Calculated properties

Q: What does r²SCAN+rVV10 give for beta-ZrSi in Cmcm (partner: GaN(10-10), face: (0 1 0))?
A: The work of adhesion to GaN(10−10) by r2SCAN+rVV10 is 2.51 J/m², the wetting ratio with GaN(10−10) by r2SCAN+rVV10 is 0.53 and the energy of the interface with GaN(10−10) by r2SCAN+rVV10 is 1.95 J/m².

Q: What does r²SCAN+rVV10 give for V3CAs in Cmcm (partner: GaN(10-10))?
A: The work of adhesion to GaN(10−10) by r2SCAN+rVV10 is 3.36 J/m² and the wetting ratio with GaN(10−10) by r2SCAN+rVV10 is 0.76.